First-principles data

orthorhombic Pb8 S5 Se1 Te2 (space group Fmm2) was studied in GGA-PBEsol (remark: doubtful: the cell's symmetry or starting geometry may have kept it from a lower structure), where its alloy formation enthalpy from the Fmmm parent compounds Pb4Se3Te and Pb4S3Te equals 8.868 meV/atom.
Within r2SCAN+SOC, the (11-20) surface of CdInSbS (space group R3m) (8.8 Å film) is found to have an electron affinity χ of 3.82 eV.
The (110) face of tetragonal Hf2 Ru1 (space group P4/mmm) (6.8 Å film) was studied in HSE, where its work function Φ equals 4.15 eV.
Within HSE, the (100) face of tetragonal Mg4 Mn1 S1 Te4 (space group I-4) (9.8 Å film) is found to have an ionisation energy of 5.74 eV.
Within HSE, Nb substituting for Ge in rutile GeO2 (space group P42/mnm) (1 in 8) (remark: doubtful: it includes the strain energy of another functional's geometry) is found to have a substitution energy E_sub of -2.19 eV.
Within GGA-PBEsol, the neutral point defect V_Mg (site 3 of 3) in tetragonal Mg6 Sn2 Sr1 (space group P4/mmm) (36-atom cell, from the pure elements) is found to have an E_form of 0.84 eV.
Within r2SCAN+D4, the (010) face of orthorhombic Ca1 Hg1 P2 Sr1 (space group Cmc2_1) (8.3 Å film) is found to have an electron affinity χ of 1.86 eV.
hexagonal Ti3Sn was studied in r²SCAN, where its lattice constant a equals 5.891 Å and its c equals 4.747 Å. Experimentally, it has a = 5.92, c = 4.76 Å (D0_19).
Within optPBE-vdW, the (100) face of tetragonal Mn1 Nb8 (space group I4/mmm) (14.5 Å film) is found to have a work function Φ of 3.96 eV.
Within DFT-LDA, the point defect Bi_La in a sheet of F1 I2 La1 (1 in 9) (remark: doubtful: it includes the strain energy of another functional's geometry) is found to have a substitution energy E_sub of 5.37 eV.
The (101) surface of PtIn4 (space group P4/nbm) (6.4 Å film) was studied in GGA-PBEsol, where its γ_surf equals 0.75 J m-2.
The (11-20) face of trigonal Ac1 Cu1 O6 Te1 (space group P312) (10.4 Å film) was studied in r²SCAN, where its electron affinity χ equals 6.04 eV.